Compound	Space group	Functional	Formation enthalpy [eV atom⁻¹]
Pd2SnGe	Pmn21	SevenNet-0 (machine-learned potential)	-0.5